{"formula": "AsBa₄BiO", "sg": "I4mm", "xc": "r²SCAN shifted to the HSE06 gap with spin–orbit coupling", "refractive index at 589 nm (across c)": 3.36, "refractive index at 589 nm (along c)": 3.59}
{"formula": "Bi₂Cl₂STe", "sg": "P3m1", "xc": "r²SCAN+rVV10 shifted to the HSE06 gap", "refractive index at 589 nm (across c)": 3.33, "refractive index at 589 nm (along c)": 2.86}
{"formula": "CeS₆Tl₃Y₂", "sg": "C2/m", "xc": "r²SCAN+rVV10 shifted to the HSE06 gap", "refractive index at 589 nm (along a)": 2.44, "refractive index at 589 nm (along b)": 2.44, "refractive index at 589 nm (perpendicular to the ab plane)": 2.49}
{"formula": "Cl₇Sc₃Te", "sg": "P3m1", "xc": "r²SCAN+rVV10 shifted to the HSE06 gap", "refractive index at 589 nm (across c)": 2.15, "refractive index at 589 nm (along c)": 2.06}
{"formula": "K2NaMoO3F3", "sg": "P42nm", "xc": "r²SCAN shifted to the HSE06 gap", "refractive index at 589 nm (across c)": 1.76, "refractive index at 589 nm (along c)": 1.73}
{"formula": "Ba₂GeTe₅", "sg": "Cm", "xc": "r²SCAN+rVV10 shifted to the HSE06 gap", "refractive index at 589 nm (at 3° from a)": 2.82, "refractive index at 589 nm (along b)": 3.10, "refractive index at 589 nm (nearly perpendicular to the ab plane)": 3.73}
{"formula": "InTaO4", "sg": "C2/m", "xc": "r²SCAN shifted to the HSE06 gap", "refractive index at 589 nm (at 14° from a)": 1.93, "refractive index at 589 nm (along b)": 1.98, "refractive index at 589 nm (at 31° from c)": 1.99}
{"formula": "C₁₄H₂₀N₂O₃S", "sg": "P1̄", "xc": "r²SCAN+rVV10 shifted to the HSE06 gap", "refractive index at 589 nm (at 32° from a)": 1.59, "refractive index at 589 nm (at 44° from c)": 1.71, "refractive index at 589 nm (at 21° from b)": 1.82}
{"formula": "AgK₂NpO₆", "sg": "I4/mmm", "xc": "r²SCAN shifted to the HSE06 gap", "remark": "Its Ag is formally divalent, but has no moment here. Opposed spins weren't tried, and may lie lower and have a far wider gap, so this state and its values may be false", "refractive index at 589 nm (across c)": 3.88, "refractive index at 589 nm (along c)": 2.14}
{"formula": "BaSrSnO4", "sg": "Cmcm", "xc": "r²SCAN shifted to the HSE06 gap", "refractive index at 589 nm (along a)": 1.92, "refractive index at 589 nm (along b)": 1.96, "refractive index at 589 nm (along c)": 1.92}
{"formula": "B₆MnO₁₈Sr₆Y", "sg": "P1̄", "xc": "r²SCAN+U shifted to the HSE06 gap", "refractive index at 589 nm (at 20° from c)": 1.72, "refractive index at 589 nm (at 32° from b)": 1.77, "refractive index at 589 nm (at 52° from a)": 1.80}
{"formula": "Gd2GeAt2", "sg": "P-3m1", "xc": "r²SCAN+rVV10 shifted to the HSE06 gap", "refractive index at 589 nm (across c)": 2.15, "refractive index at 589 nm (along c)": 3.45}